Calculated properties

Task: estimate the HSE06 hybrid DFT result for hcp Ag.
Answer: bulk modulus B_0 88 GPa
In the lab, Ag (fcc, Fm-3m) shows a bulk modulus of 100 GPa.